Within r2SCAN meta-GGA, PbSiF6(11-20) surface (R-3m, no. 166) is found to have a surface formation energy of 0.27 J/m².
RbKS (Pnma, no. 62) was studied in diffusion Monte Carlo on cohesion (with LDA's fixed nodes, against r²SCAN), where its DMC correction to the cohesive energy equals 0.07 eV/atom.
V3MoO6(10-14) surface (R3, no. 146) was studied in r2SCAN meta-GGA, where its surface formation energy equals 1.74 J/m².
Within DD-r²SCANH with spin-orbit coupling, In4SnO7 (Pmn21, no. 31) is found to have an excess of the smallest direct bandgap over the fundamental bandgap at the DD-r2SCANH level of 0.66 eV.